| compound | symmetry | case | functional | remark | result |
|---|---|---|---|---|---|
| C | Fd-3m | interstitial copper (Cu_i), charge -2, 1 unpaired electron | HSE06 (partly with r²SCAN force constants) + T-matrix | not checked against measurements; leaves out scattering by the defect's spin or reorientation; from a small supercell, whose images affect the defect strongly | lowest resonant phonon-scattering frequency (sharp or broad, from the scattering phase shifts) 3.8 THz |
| TiSi2 | Cmcm | dissolved Ru, rich limits set by the pure elements or spontaneous vacancies, ignoring other compounds | PBEsol on r²SCAN geometries | not checked against measurements | equilibrium activation energy of diffusion as an interstitial, from its most stable site (Ti-rich) 5.19 eV; equilibrium activation energy of diffusion as an interstitial, from its most stable site (Si-rich) 4.37 eV |